Simulation summary

According to PET-MAD-S 1.6 (machine-learned potential), CsNaGeF6 (P312) has a lowest optical-branch frequency at the BZ center (negative for an imaginary mode) of 48.45 cm^-1. According to HSE06, TaMoC2 (P-6m2) has a lowest optical-branch frequency at the BZ center (negative for an imaginary mode) of 149.5 cm^-1.